First-principles data

According to DFT (r2SCAN), Hf-site K in amorphous Hf41Si11N48 (avg. over sites) (remark: not checked against measurements; a learned potential made the glass; some hops differ from the host atom's; sites were chosen for an easy hop of the host's atom) has an E_b(solute–V_Hf), neighbouring pair, positive for attraction of 0.38 eV.